Relaxed structures from a DFT study of SiH3(NiPr2) adsorbed on bare Cu2O(111)

They can include metastable forms and reference structures, such as a clean host or a free molecule. Learned potentials proposed many of the starting structures, and made any amorphous part.

A slab (C6Cu64H17NO32Si), relaxed in r2SCAN+rVV10 with the first 48 atoms held:
121
Lattice="11.9648 0 0 -5.9824 10.3618 0 0 0 30" pbc="T T F"
O 3.5 1.739 5
O 9.482 1.739 5
O 0.509 6.92 5
O 6.491 6.92 5
Cu -1.04 2.603 5.627
Cu 4.942 2.603 5.627
Cu -4.031 7.784 5.627
Cu 1.951 7.784 5.627
Cu 3.378 0.077 5.687
Cu 9.361 0.077 5.687
Cu 2.124 2.662 5.716
Cu 8.107 2.662 5.716
Cu 0.387 5.258 5.687
Cu 6.369 5.258 5.687
Cu -0.867 7.843 5.716
Cu 5.116 7.843 5.716
O 0.505 3.472 6.111
O 6.487 3.472 6.111
O -2.486 8.653 6.111
O 3.496 8.653 6.111
Cu -2.011 4.684 6.224
Cu 3.971 4.684 6.224
Cu -5.002 9.865 6.224
Cu 0.98 9.865 6.224
O -0.15 0.395 7.472
O 5.833 0.395 7.472
O -3.141 5.576 7.472
O 2.841 5.576 7.472
Cu 0.05 3.676 7.914
Cu 6.032 3.676 7.914
Cu -2.941 8.857 7.914
Cu 3.041 8.857 7.914
Cu 1.334 1.229 8.211
Cu 4.325 1.218 8.158
Cu 7.316 1.229 8.211
Cu 10.307 1.218 8.158
Cu -1.658 6.41 8.211
Cu 1.334 6.399 8.158
Cu 4.325 6.41 8.211
Cu 7.316 6.399 8.158
Cu 2.772 3.872 8.253
Cu 8.754 3.872 8.253
Cu -0.219 9.053 8.253
Cu 5.763 9.053 8.253
O 2.842 2.11 8.836
O 8.824 2.11 8.836
O -0.149 7.291 8.836
O 5.833 7.291 8.836
O 5.721 3.747 9.739
O -0.176 3.998 9.729
O -3.272 8.971 9.741
O 2.841 9.062 9.752
Cu -1.771 4.73 10.321
Cu 1.252 9.852 10.293
Cu -4.717 9.981 10.323
Cu 5.692 2.012 10.391
Cu -0.129 2.292 10.434
Cu 7.211 4.606 10.435
Cu 4.286 4.687 10.44
Cu 1.34 4.807 10.423
Cu -3.284 7.239 10.399
Cu -1.764 9.792 10.441
Cu 4.318 9.997 10.382
Cu 2.882 7.353 10.467
Cu 2.78 1.996 10.664
Cu 9.019 2.245 10.669
Cu 5.845 7.151 10.668
Cu 0.014 7.442 10.669
O -0.194 0.56 11.035
O 5.721 0.29 11.066
O 8.676 5.518 11.082
O 2.844 5.627 11.131
Cu 6.958 0.64 12.459
O 2.74 1.894 12.504
O 9.29 2.457 12.503
Cu -2.1 5.899 12.502
O 5.893 7.006 12.512
O 0.25 7.723 12.496
Cu -5.728 9.992 12.618
Cu 4.358 2.762 12.749
Cu 5.813 5.17 12.738
Cu 7.544 2.957 12.824
Cu 2.72 0.082 12.87
Cu 1.463 3.166 12.873
Cu -1.223 3.52 12.929
Cu -4.522 7.926 12.936
Cu -1.485 8.231 12.878
Cu 4.563 8.224 12.902
Cu 1.8 8.643 12.896
Cu 9.296 0.668 12.973
Cu 3.165 5.256 12.952
Cu 0.238 5.956 13.011
O 5.906 3.469 13.359
O 0.261 4.277 13.639
O -3.062 8.78 13.553
O 3.32 9.338 13.586
H 3.231 5.893 14.37
H 6.864 5.884 14.9
H 3.473 3.494 15.248
Si 3.387 4.921 15.621
H 5.323 7.865 15.593
H 5.811 3.792 15.726
H 8.014 4.774 15.653
C 7.157 5.423 15.848
H 3.594 7.855 15.954
H 2.109 5.263 16.282
C 6.005 4.605 16.43
C 4.591 7.851 16.405
N 4.747 5.374 16.529
H 7.491 6.217 16.521
H 4.691 8.779 16.972
C 4.795 6.633 17.301
H 7.289 3.396 17.681
H 5.801 6.693 17.723
C 6.383 3.997 17.778
H 2.778 6.607 18.113
H 5.581 3.358 18.15
H 6.579 4.771 18.524
C 3.811 6.623 18.468
H 3.969 5.746 19.097
H 3.938 7.519 19.078

A slab (C6Cu64H17NO32Si), relaxed in r2SCAN+rVV10 with the first 48 atoms held:
121
Lattice="11.9648 0 0 -5.9824 10.3618 0 0 0 30" pbc="T T F"
O 3.5 1.739 5
O 9.482 1.739 5
O 0.509 6.92 5
O 6.491 6.92 5
Cu -1.04 2.603 5.627
Cu 4.942 2.603 5.627
Cu -4.031 7.784 5.627
Cu 1.951 7.784 5.627
Cu 3.378 0.077 5.687
Cu 9.361 0.077 5.687
Cu 2.124 2.662 5.716
Cu 8.107 2.662 5.716
Cu 0.387 5.258 5.687
Cu 6.369 5.258 5.687
Cu -0.867 7.843 5.716
Cu 5.116 7.843 5.716
O 0.505 3.472 6.111
O 6.487 3.472 6.111
O -2.486 8.653 6.111
O 3.496 8.653 6.111
Cu -2.011 4.684 6.224
Cu 3.971 4.684 6.224
Cu -5.002 9.865 6.224
Cu 0.98 9.865 6.224
O -0.15 0.395 7.472
O 5.833 0.395 7.472
O -3.141 5.576 7.472
O 2.841 5.576 7.472
Cu 0.05 3.676 7.914
Cu 6.032 3.676 7.914
Cu -2.941 8.857 7.914
Cu 3.041 8.857 7.914
Cu 1.334 1.229 8.211
Cu 4.325 1.218 8.158
Cu 7.316 1.229 8.211
Cu 10.307 1.218 8.158
Cu -1.658 6.41 8.211
Cu 1.334 6.399 8.158
Cu 4.325 6.41 8.211
Cu 7.316 6.399 8.158
Cu 2.772 3.872 8.253
Cu 8.754 3.872 8.253
Cu -0.219 9.053 8.253
Cu 5.763 9.053 8.253
O 2.842 2.11 8.836
O 8.824 2.11 8.836
O -0.149 7.291 8.836
O 5.833 7.291 8.836
O 5.669 3.75 9.731
O -0.131 4 9.735
O -3.261 8.95 9.746
O 2.833 9.05 9.755
Cu -1.746 4.707 10.31
Cu 1.26 9.86 10.316
Cu -4.713 9.958 10.319
Cu 5.678 2.015 10.39
Cu -0.109 2.288 10.444
Cu 7.176 4.592 10.407
Cu -3.283 7.212 10.386
Cu -1.756 9.775 10.45
Cu 4.312 9.985 10.377
Cu 4.254 4.712 10.457
Cu 1.371 4.828 10.459
Cu 2.885 7.36 10.519
Cu 2.775 1.937 10.655
Cu 9.022 2.193 10.662
Cu 5.825 7.137 10.668
Cu 0.008 7.44 10.665
O -0.193 0.54 11.021
O 8.669 5.474 11.029
O 5.723 0.293 11.069
O 2.849 5.656 11.237
O 2.718 1.783 12.491
O 9.245 2.345 12.5
Cu -2.173 5.848 12.502
O 5.862 6.967 12.513
O 0.211 7.695 12.498
Cu 6.885 0.536 12.557
Cu 6.177 9.916 12.586
Cu 4.336 2.67 12.707
Cu 1.398 3.057 12.726
Cu 7.51 2.885 12.782
Cu 5.812 5.144 12.752
Cu -1.281 3.442 12.857
Cu 0.184 5.909 12.941
Cu -1.525 8.166 12.907
Cu 1.774 8.568 12.936
Cu -3.314 10.337 12.867
Cu 9.26 0.563 12.99
Cu 3.192 4.968 12.964
Cu 7.407 7.862 12.974
Cu 4.531 8.155 12.962
O 5.877 3.424 13.303
O 0.22 4.21 13.498
O -3.097 8.697 13.608
O 3.284 9.251 13.657
H 5.058 0.744 14.206
H 3.084 4.705 14.538
H 6.535 0.371 15.13
C 5.475 0.636 15.218
H 2.888 0.895 15.227
H 1.449 3.002 15.2
H 5.956 2.671 15.429
H -1.017 10.155 15.689
Si 3.806 4.186 15.839
H 0.704 1.588 15.919
H 5.139 4.815 15.855
C 5.36 1.947 15.99
C 1.516 2.307 16.042
N 3.98 2.5 16.01
C 2.843 1.565 16.102
H 2.894 4.815 16.821
H 1.331 2.865 16.963
H 7.028 1.562 17.302
H 3.73 0.037 17.401
H 1.974 0.076 17.385
C 2.869 0.7 17.36
C 5.973 1.837 17.385
H 5.915 2.797 17.902
H 5.479 1.089 18.004
H 2.876 1.332 18.252

A slab (C6Cu64H17NO32Si), relaxed in r2SCAN+rVV10 with the first 48 atoms held:
121
Lattice="11.9648 0 0 -5.9824 10.3618 0 0 0 30" pbc="T T F"
O 3.5 1.739 5
O 9.482 1.739 5
O 0.509 6.92 5
O 6.491 6.92 5
Cu -1.04 2.603 5.627
Cu 4.942 2.603 5.627
Cu -4.031 7.784 5.627
Cu 1.951 7.784 5.627
Cu 3.378 0.077 5.687
Cu 9.361 0.077 5.687
Cu 2.124 2.662 5.716
Cu 8.107 2.662 5.716
Cu 0.387 5.258 5.687
Cu 6.369 5.258 5.687
Cu -0.867 7.843 5.716
Cu 5.116 7.843 5.716
O 0.505 3.472 6.111
O 6.487 3.472 6.111
O -2.486 8.653 6.111
O 3.496 8.653 6.111
Cu -2.011 4.684 6.224
Cu 3.971 4.684 6.224
Cu -5.002 9.865 6.224
Cu 0.98 9.865 6.224
O -0.15 0.395 7.472
O 5.833 0.395 7.472
O -3.141 5.576 7.472
O 2.841 5.576 7.472
Cu 0.05 3.676 7.914
Cu 6.032 3.676 7.914
Cu -2.941 8.857 7.914
Cu 3.041 8.857 7.914
Cu 1.334 1.229 8.211
Cu 4.325 1.218 8.158
Cu 7.316 1.229 8.211
Cu 10.307 1.218 8.158
Cu -1.658 6.41 8.211
Cu 1.334 6.399 8.158
Cu 4.325 6.41 8.211
Cu 7.316 6.399 8.158
Cu 2.772 3.872 8.253
Cu 8.754 3.872 8.253
Cu -0.219 9.053 8.253
Cu 5.763 9.053 8.253
O 2.842 2.11 8.836
O 8.824 2.11 8.836
O -0.149 7.291 8.836
O 5.833 7.291 8.836
O 5.728 3.709 9.739
O -0.163 4.007 9.734
O -3.31 8.961 9.734
O 2.852 9.114 9.748
Cu 1.255 9.878 10.3
Cu 5.684 1.987 10.422
Cu -1.752 4.712 10.36
Cu 4.316 4.673 10.437
Cu 1.353 4.807 10.441
Cu -3.309 7.222 10.374
Cu 2.881 7.394 10.419
Cu -1.802 9.785 10.427
Cu -4.729 9.984 10.368
Cu 4.326 10.034 10.404
Cu -0.119 2.331 10.516
Cu 7.201 4.569 10.466
Cu 2.765 2.01 10.669
Cu 8.953 2.188 10.663
Cu 5.862 7.127 10.666
Cu 0.001 7.467 10.667
O 2.877 5.658 11.038
O 5.693 0.251 11.061
O -0.189 0.584 11.079
O 8.681 5.494 11.064
O 2.648 1.907 12.506
O 9.144 2.337 12.493
Cu -2.155 6.034 12.467
O 5.921 6.96 12.504
O 0.232 7.769 12.488
Cu 6.841 0.492 12.555
Cu 1.392 3.286 12.652
Cu -1.374 3.498 12.689
Cu 6.148 9.944 12.662
Cu 2.683 0.084 12.823
Cu 4.285 2.704 12.796
Cu 7.392 2.855 12.785
Cu 5.788 5.144 12.788
Cu 2.828 5.705 12.9
Cu -4.509 7.9 12.924
Cu -1.483 8.28 12.925
Cu 9.209 0.556 12.972
Cu 0.22 6.01 13.038
Cu 4.56 8.116 12.962
Cu 1.827 8.576 12.982
O 5.81 3.443 13.394
O -3.08 8.8 13.559
O 0.073 4.255 13.696
O 3.358 9.261 13.67
H -0.094 1.224 14.064
H 8.768 4.476 14.445
H 2.686 5.774 14.365
C 0.034 0.887 15.109
H 5.939 10.156 15.143
H 8.093 2.155 15.241
H 1.044 1.156 15.421
Si 0.055 3.957 15.36
H -2.152 5.522 15.434
C 9.032 4.76 15.473
H 9.979 0.979 15.697
N -1.267 2.93 15.738
H 1.344 3.318 15.685
H 8.15 5.221 15.921
C 10.902 1.487 15.988
H -0.07 5.267 16.031
C 8.265 2.541 16.251
C 9.435 3.518 16.27
H 7.361 3.071 16.552
H 8.397 1.695 16.926
H 9.596 3.829 17.313
C 11.188 1.189 17.457
H 11.247 0.112 17.629
H 0.176 1.637 17.753
H 10.409 1.593 18.105

A slab (C6Cu64H17NO32Si), relaxed in r2SCAN+rVV10 with the first 48 atoms held:
121
Lattice="11.9648 0 0 -5.9824 10.3618 0 0 0 30" pbc="T T F"
O 3.5 1.739 5
O 9.482 1.739 5
O 0.509 6.92 5
O 6.491 6.92 5
Cu -1.04 2.603 5.627
Cu 4.942 2.603 5.627
Cu -4.031 7.784 5.627
Cu 1.951 7.784 5.627
Cu 3.378 0.077 5.687
Cu 9.361 0.077 5.687
Cu 2.124 2.662 5.716
Cu 8.107 2.662 5.716
Cu 0.387 5.258 5.687
Cu 6.369 5.258 5.687
Cu -0.867 7.843 5.716
Cu 5.116 7.843 5.716
O 0.505 3.472 6.111
O 6.487 3.472 6.111
O -2.486 8.653 6.111
O 3.496 8.653 6.111
Cu -2.011 4.684 6.224
Cu 3.971 4.684 6.224
Cu -5.002 9.865 6.224
Cu 0.98 9.865 6.224
O -0.15 0.395 7.472
O 5.833 0.395 7.472
O -3.141 5.576 7.472
O 2.841 5.576 7.472
Cu 0.05 3.676 7.914
Cu 6.032 3.676 7.914
Cu -2.941 8.857 7.914
Cu 3.041 8.857 7.914
Cu 1.334 1.229 8.211
Cu 4.325 1.218 8.158
Cu 7.316 1.229 8.211
Cu 10.307 1.218 8.158
Cu -1.658 6.41 8.211
Cu 1.334 6.399 8.158
Cu 4.325 6.41 8.211
Cu 7.316 6.399 8.158
Cu 2.772 3.872 8.253
Cu 8.754 3.872 8.253
Cu -0.219 9.053 8.253
Cu 5.763 9.053 8.253
O 2.842 2.11 8.836
O 8.824 2.11 8.836
O -0.149 7.291 8.836
O 5.833 7.291 8.836
O -0.171 3.883 9.745
O 2.585 8.985 9.727
O -3.24 9.138 9.728
O 5.829 3.629 9.789
Cu -1.678 4.739 10.346
Cu 1.391 4.684 10.319
Cu -3.231 7.39 10.299
Cu 4.111 9.902 10.264
Cu -4.778 9.971 10.334
Cu -0.253 2.172 10.445
Cu 4.355 4.513 10.444
Cu 7.277 4.619 10.391
Cu 2.776 7.249 10.373
Cu 2.621 1.984 10.635
Cu 5.708 1.978 10.619
Cu 1.16 9.839 10.599
Cu -1.763 9.895 10.564
Cu 8.842 1.969 10.67
Cu 5.673 7 10.668
Cu -0.333 7.385 10.65
O -3.201 5.635 10.829
O 11.609 0.405 10.94
O 2.919 5.503 11.005
O 5.674 0.308 11.427
O 2.381 1.886 12.438
Cu 5.515 9.528 12.356
O 9.009 1.8 12.488
O 5.513 6.583 12.481
O -0.536 7.457 12.479
Cu 1.925 5.578 12.614
Cu 3.978 2.856 12.676
Cu 8.705 5.524 12.724
Cu 2.304 0.058 12.799
Cu -1.511 2.938 12.772
Cu 1.078 3.134 12.819
Cu 1.217 7.987 12.8
Cu 3.014 10.328 12.771
Cu -0.465 5.69 12.949
Cu 4.093 7.661 12.929
Cu -2.235 8.058 12.865
Cu 6.918 7.688 12.967
Cu 6.409 5.006 13.142
Cu 5.159 0.568 13.198
Cu 8.063 3.266 13.278
O 2.729 8.687 13.503
O -0.294 4.026 13.575
O -3.736 8.772 13.569
O 5.202 3.562 13.904
H 7.926 4.782 13.956
H 2.815 1.902 14.63
H 7.379 2.293 14.605
H 1.107 10.332 14.596
H -0.729 8.62 14.792
Si 5.943 2.61 14.982
N 5.319 0.927 15.152
C 0.462 10.303 15.483
H 0.799 8.199 15.573
C -0.053 8.88 15.613
C 3.056 1.847 15.69
H -2.345 10.156 15.698
C 4.07 0.755 15.994
H 3.406 2.831 16.018
H 2.132 1.633 16.229
H 5.968 3.28 16.304
H 7.691 1.344 16.623
H -0.581 8.706 16.551
H 2.257 10.038 16.593
C 7.351 0.308 16.661
C 4.33 0.749 17.499
H 6.889 0.135 17.631
H 4.865 1.647 17.811
H -1.098 10.24 17.837
H 3.367 0.741 18.012

A slab (C6Cu64H17NO32Si), relaxed in r2SCAN+rVV10 with the first 48 atoms held:
121
Lattice="11.9648 0 0 -5.9824 10.3618 0 0 0 30" pbc="T T F"
O 3.5 1.739 5
O 9.482 1.739 5
O 0.509 6.92 5
O 6.491 6.92 5
Cu -1.04 2.603 5.627
Cu 4.942 2.603 5.627
Cu -4.031 7.784 5.627
Cu 1.951 7.784 5.627
Cu 3.378 0.077 5.687
Cu 9.361 0.077 5.687
Cu 2.124 2.662 5.716
Cu 8.107 2.662 5.716
Cu 0.387 5.258 5.687
Cu 6.369 5.258 5.687
Cu -0.867 7.843 5.716
Cu 5.116 7.843 5.716
O 0.505 3.472 6.111
O 6.487 3.472 6.111
O -2.486 8.653 6.111
O 3.496 8.653 6.111
Cu -2.011 4.684 6.224
Cu 3.971 4.684 6.224
Cu -5.002 9.865 6.224
Cu 0.98 9.865 6.224
O -0.15 0.395 7.472
O 5.833 0.395 7.472
O -3.141 5.576 7.472
O 2.841 5.576 7.472
Cu 0.05 3.676 7.914
Cu 6.032 3.676 7.914
Cu -2.941 8.857 7.914
Cu 3.041 8.857 7.914
Cu 1.334 1.229 8.211
Cu 4.325 1.218 8.158
Cu 7.316 1.229 8.211
Cu 10.307 1.218 8.158
Cu -1.658 6.41 8.211
Cu 1.334 6.399 8.158
Cu 4.325 6.41 8.211
Cu 7.316 6.399 8.158
Cu 2.772 3.872 8.253
Cu 8.754 3.872 8.253
Cu -0.219 9.053 8.253
Cu 5.763 9.053 8.253
O 2.842 2.11 8.836
O 8.824 2.11 8.836
O -0.149 7.291 8.836
O 5.833 7.291 8.836
O 5.759 3.782 9.745
O -0.413 3.861 9.708
O -3.212 9.132 9.732
O 2.87 9.062 9.756
Cu 5.872 2.024 10.333
Cu 1.127 4.687 10.303
Cu 4.249 4.659 10.325
Cu -3.285 7.359 10.292
Cu -1.877 4.749 10.42
Cu 2.804 7.309 10.351
Cu -1.655 9.902 10.389
Cu -4.69 9.991 10.447
Cu -0.317 2.17 10.46
Cu 7.18 4.729 10.451
Cu 1.393 9.855 10.505
Cu 4.317 9.9 10.543
Cu 8.656 2.108 10.659
Cu 2.685 2.317 10.66
Cu -0.157 7.523 10.672
Cu 5.887 7.461 10.668
O 2.691 5.501 10.818
O 5.854 0.315 11.109
O 8.626 5.661 11.089
O -0.192 0.464 11.177
O 8.455 2.123 12.486
O 2.499 2.645 12.481
O 6.004 7.601 12.493
O -0.139 7.772 12.523
Cu 5.085 1.259 12.559
Cu 3.209 5.955 12.594
Cu -2.841 6.644 12.63
Cu 1.732 7.864 12.676
Cu 9.972 3.175 12.763
Cu 0.857 3.434 12.782
Cu 5.777 5.791 12.827
Cu -0.458 5.973 12.83
Cu 4.119 8.15 12.787
Cu -4.424 8.562 12.846
Cu 6.895 3.05 12.86
Cu 0.018 0.88 12.995
Cu 2.713 0.873 12.95
Cu 4.094 3.439 12.958
Cu -1.659 8.703 12.968
Cu 9.225 0.572 13.081
O -0.658 4.254 13.327
O 5.633 4.141 13.555
H 2.958 7.216 13.624
O -3.106 9.568 13.604
O 4.123 9.693 14.124
H 0.314 0.854 14.529
H 5.833 7.887 14.797
Si 11.057 0.033 15.234
H 7.721 6.59 15.532
H -3.795 8.305 15.589
C 6.051 7.906 15.87
H 10.435 1.155 15.968
C 7.526 7.544 16.033
H 5.338 5.882 16.111
H 4.091 7.119 16.348
N 5.739 9.278 16.316
C 5.14 6.874 16.527
H -4.161 7.415 17.082
H 1.972 0.202 17.169
H 0.634 1.34 17.38
H 5.307 6.827 17.606
C 6.077 9.626 17.709
C 1.086 0.423 17.767
H 6.569 8.746 18.13
H 10.296 0.435 18.207
H 4.139 9.062 18.497
C 4.833 9.9 18.552
H 1.399 0.619 18.795
H 5.109 10.056 19.598
